Simulation summary

a mean-field microkinetic model on rev-vdW-DF2 (worse than guessing on published processes) predicts that thermally activated ALD of Ir on iridium (111) with an Ir(hexafluoroacetylacetonato)(CO)2 half-cycle followed by the CH3CH(CH3)OH half-cycle (doses: 10 Pa for 2 s then 100 Pa for 10 s, with 5 s purges, hfac: hexafluoroacetylacetonate) (remark: this model missed its lab check; the model has no sink for the precursor's carbon, so any that stays limits growth; no growth of Ir, with solid C favoured; that may be false, as this functional puts deposition too far uphill) has a net areal density of Ir atoms added per cycle at 100 °C of 0.00 atoms/nm², a net areal density of Ir atoms added per cycle at 200 °C of 0.00 atoms/nm², a net areal density of Ir atoms added per cycle at 300 °C of 0.00 atoms/nm² and a net areal density of Ir atoms added per cycle at 400 °C of 0.00 atoms/nm².